Q: What does r2SCAN meta-GGA give for polar orthorhombic (Pca21) Hf0.5Zr0.5O2 with Ge on 6.25% of the cation sites ((111) film at -2% biaxial strain, one quasi-random Hf15Zr15Ge2O64 cell, uniform polarization reversal through the tetragonal structure) (remark: not checked against measurements; the tetragonal structure is distorted)?
A: The switching barrier is 14.4 meV per formula unit, the energy of the reversed state relative to the start, with the dopants left in place is -0.3 meV per formula unit and the spontaneous polarization (half the charge switched along c) is 44.7 μC/cm².

Q: What does HSE06-D3(BJ)//r2SCAN+rVV10 give for the etch step (*O)(*Si)(*SiH)SiH + H(g) → (*O)(*SiH)SiH2 + *Si• (H• breaking the Si-Si back bond; O inserted in one of its back bonds) on Si(100)-(2×1), with one H on each dimer atom (1.18 nm² cell) (remark: its k-points omit Γ, so the gap may be too wide)?
A: The computed gap of the thin slab with its surface states (before the step) is 2.29 eV, the highest occupied level of the slab (before the step, relative to vacuum) is -5.60 eV, the lowest unoccupied level of the slab (before the step, relative to vacuum) is -3.31 eV, the computed gap of the thin slab with its surface states (after the step, with any gaseous product gone) is 1.34 eV, the highest occupied level of the slab (after the step, with any gaseous product gone, relative to vacuum) is -4.99 eV and the lowest unoccupied level of the slab (after the step, with any gaseous product gone, relative to vacuum) is -3.66 eV.

Task: estimate the ωB97M-V/C-PCM//B3LYP-D4 result for the aqueous cleavage of the Si-Si bond of Si(SiH3)(OH)F-SiH3 (a cluster model of silicon) by HF2⁻ (3 further explicit waters, etchant at 1 mol/L, associative path) (remark: this method missed its lab check).
Answer: Gibbs energy of the reactant complex relative to the separated reactants (25 °C) 22.5 kJ/mol, Gibbs energy of the first transition state relative to the separated reactants (Si-F forms and H transfer, 25 °C) 25.6 kJ/mol, Gibbs energy of the first intermediate relative to the separated reactants (adduct, 25 °C) 8.7 kJ/mol, Gibbs energy of the second transition state relative to the separated reactants (Si-Si breaks, 25 °C) 51.0 kJ/mol, Gibbs energy of the second intermediate relative to the separated reactants (with the bond broken and a new group on the center, 25 °C) 40.0 kJ/mol and Gibbs energy of the third transition state relative to the separated reactants (2 H transfers, 25 °C) 44.7 kJ/mol

Task: estimate the r2SCAN-D4//ωB97X-D3(BJ) result for the capture of a free electron by vapor-phase GeH(OH) with dissociation to GeH⁻ + OH (remark: not checked against measurements).
Answer: thermochemical threshold energy at 0 K 2.87 eV

Q: What does scalar-relativistic r2SCAN give for the Ba–Pt pair (neutral atoms, isolated) (lowest electronic state located, positive if the negative end points away from Pt)?
A: The dipole moment (1.5 Å apart) is -6.31 D, the dipole moment (1.6 Å apart) is -6.38 D, the dipole moment (1.8 Å apart) is -6.48 D, the dipole moment (2 Å apart) is -6.78 D and the dipole moment (2.2 Å apart) is -7.37 D.

Task: estimate the optB88-vdW//rev-vdW-DF2 result for CH3CCHCCH on Mo(321) (remark: the same calculation in rev-vdW-DF2 missed its lab check).
Answer: formation energy (against CH4(g) and H2(g)) 2.98 eV

Q: What does transition-state theory on optB88-vdW//r2SCAN+rVV10 give for isopropoxodimethylaluminium adsorbed on a full inhibitor layer of aniline (bound by aniline → C6H6N* + ½ H2; 1.9 per nm²), less one molecule per cell, on bare (0001) face of ruthenium (at a gas pressure of 10 Pa, in a 1.57 nm² simulation cell) (remark: not checked against measurements; with estimated vibrations)?
A: The log10 of the equilibrium fractional coverage by the intact molecule, ignoring reactions (250 °C) is 0.0.

Q: What does PBE0-D3(BJ)//ωB97X-D3(BJ) give for the gas-phase dissociative ionization e⁻ + ZrCl2(NEtMe) → ZrCl(NEtMe) + Cl⁺ + 2 e⁻ (remark: not checked against measurements; a ground state's spin is unsure)?
A: The thermochemical threshold energy at 0 K is 18.31 eV.